First-principles data

MnCaF6 (P312), La incorporated on the Ca sublattice, 1 in 6
functional: r2SCAN+rVV10
total magnetic moment per cell: 19 μ_B
maximum site-projected spin moment: 2.723 μ_B

GaFeCr2N (P4/mmm), neutral Fe antisite on the Ga site, 30-atom cell
functional: r²SCAN
total magnetic moment per cell: 47.19 μ_B

GeAl2O4 (Ama2), neutral Ge vacancy, 42-atom cell
functional: LDA
total magnetic moment per cell: 0.000 μ_B

CrPO4F (C2/c), N incorporated on the O sublattice (site 1 of 2), 1 in 16
functional: r2SCAN+rVV10
total magnetic moment per cell: 7 μ_B
maximum site-projected spin moment: 1.891 μ_B

Ni2PdSc (P4/mmm), Ag incorporated on the Pd sublattice, 1 in 8
functional: PBEsol
remark: doubtful
total magnetic moment per cell: 2.839 μ_B

WMnCu6Se8 (P-4m2), neutral Se antisite on the Cu site (site 2 of 3), 32-atom cell
functional: r²SCAN
total magnetic moment per cell: 7 μ_B
maximum site-projected spin moment: 3.854 μ_B

Ga4TeSe2S (P3m1), Sb substituting for S, 1 in 4
functional: rev-vdW-DF2
remark: doubtful: the moment doesn't fit the electron count, so bands are partly filled on this k-mesh
total magnetic moment per cell: 0.556 μ_B
maximum site-projected spin moment: 0.055 μ_B

2H-MoSe2 (P63/mmc), Y substituting for Mo, 1 in 8
functional: rVV10
remark: doubtful: the moment doesn't fit the electron count, so bands are partly filled on this k-mesh
total magnetic moment per cell: 2.789 μ_B
maximum site-projected spin moment: 0.559 μ_B

Cr3Si-type RhNb3, Mn incorporated on the Nb sublattice, 1 in 24
functional: r²SCAN
remark: doubtful
total magnetic moment per cell: 2.755 μ_B

half-Heusler RhTiSb (F-43m), Sc incorporated on the Ti sublattice, 1 in 8
functional: HSE06
remark: doubtful
total magnetic moment per cell: 0.250 μ_B
maximum site-projected spin moment: 0.036 μ_B

Ba2BiTaO6 (R-3), neutral Ta-on-Bi antisite, 40-atom cell
functional: DD-r2SCANH
total magnetic moment per cell: 2 μ_B
maximum site-projected spin moment: 1.109 μ_B

CdS (Pmmn), As substituting for S (site 1 of 2), 1 in 12
functional: LDA
remark: doubtful: the moment doesn't fit the electron count, so bands are partly filled on this k-mesh
total magnetic moment per cell: 0.537 μ_B
maximum site-projected spin moment: 0.207 μ_B